According to r2SCAN, Y3IrGa3 (No. 63) has a shear modulus of 44 GPa and a Young's modulus of 114 GPa.

At the r2SCAN+rVV10 level, Ba2TeCl2 (No. 164) shows a lattice thermal conductivity along a at 300 K by the Boltzmann equation in r2SCAN of 3.15 W/(m K), a lattice thermal conductivity along b at 300 K by the Boltzmann equation in r2SCAN of 3.15 W/(m K), a lattice thermal conductivity along c at 300 K by the Boltzmann equation in r2SCAN of 3.43 W/(m K), a free path beyond which half of the heat is carried at 300 K by the Boltzmann equation in r2SCAN of 24.9 nm, a mean lattice thermal conductivity with one isotope of each element at 300 K by the Boltzmann equation in r2SCAN of 3.28 W/(m K) and a share of the heat-carrying phonons' scattering that is by four-phonon collisions at 300 K by the Boltzmann equation in r2SCAN of 9.7 %.

According to HSE06, SmTmO3 (No. 62) (remark: 4f levels left out) has a computed band gap of 6.40 eV.

At the DD-r2SCANH with spin-orbit coupling level, BaWN3 (No. 12) shows a computed band gap of 2.13 eV.

At the r2SCAN level, Pm6BiO12 (R-3) (remark: 4f levels left out) shows a computed band gap of 0.00 eV.

According to r2SCAN, a (100)-oriented SrSc2S4 surface (No. 62) has a surface energy of 0.67 J/m2.

At the r2SCAN level, ScNbGaC (No. 187) shows a volume of 15.4 Å³/atom.

According to r2SCAN, Gd2CoSn6 (No. 65) has a volume of 24.5 Å³/atom.

At the r2SCAN level, CeGeSi (No. 109) shows a computed band gap of 0.00 eV.

According to r2SCAN+U with the gap of HSE06, with independent particles, HfV2O6 (No. 60) has a film's extinction coefficient k at 365 nm of 0.54 and a film's refractive index n at 365 nm of 2.50.

According to r2SCAN, Y2Se (No. 63) has a shear modulus of 38 GPa and a Young's modulus of 95 GPa.

According to HSE06, pyrochlore Bi2Sn2O7 (Fd-3m) has a net moment of 0.00 μB/atom.